Simulation summary

r2SCAN+D3(BJ) predicts that ZrTiS4 in P-3m1 (ε_biax = -2.25% in the (0001) plane) has a strain perpendicular to the (0001) plane of 0.932 %.